First-principles data

crystal	symmetry	theory	E_f [eV/atom]
BaNi₂Al	P2₁/m, monoclinic	r2SCAN	-0.32